KCl2 (C2/m, #12) / RPA@r2SCAN (remark: doubtful: it includes the strain energy of another functional's geometry) / formation energy from the elements -1.49 eV atom⁻¹
TaWRu4Pt2 (I4/mmm, #139) / PBEsol / formation energy from the elements -0.33 eV atom⁻¹